{"formula": "vanadium(II) selenide (VSe)", "sg": "P63/mmc, No. 194", "case": "P at the vanadium position (P_V), sublattice concentration 1/18", "xc": "hybrid DFT (HSE06)", "remark": "not the ground state", "net spin magnetisation per cell [μB]": 49.99, "max. atomic spin moment m_s [μB]": 2.684}
{"formula": "Al3LaO6(0 0 1) slab", "sg": "C2/c, No. 15", "case": "8.2 Å thin film", "xc": "r²SCAN+D3(BJ)-ATM", "calculated minimum direct energy gap [eV]": 3.774}
{"formula": "BiO8V2Y(1 0 0) slab", "sg": "I-4m2, No. 119", "case": "10.8 Å thin film", "xc": "r²SCAN+rVV10", "ionisation energy [eV]": 7.45}
{"formula": "Pd2SrZn", "sg": "C2/m, No. 12", "case": "neutral native Zn interstitial (Zn_i), relative to the pure elements, supercell of 36 atoms", "xc": "PET-OMat-S (machine-learned potential)", "E_f [eV]": 2.00}
{"formula": "La2NiGaSi2", "sg": "Imm2", "case": "(100) surface, 4.1 Å film", "xc": "HSE03", "calculated band-gap energy [eV]": 0.00}
{"formula": "BaCd2Rb2Se4", "sg": "C2/m, No. 12", "xc": "PET-MAD-S 1.6 (machine-learned potential)", "average volume per atom [Å^3/atom]": 34.0}
{"formula": "pentatitanium trisilicide (Ti5Si3)", "sg": "I4/mcm, No. 140", "xc": "DFT-PBEsol", "mean density of states in a window of roughly ±0.4 eV centred on E_F [states/eV per atom]": 1.020}
{"formula": "Al2C2Hf5Zr", "sg": "Amm2, No. 38", "xc": "PET-OMat-S (machine-learned potential)", "incompressibility [GPa]": 136}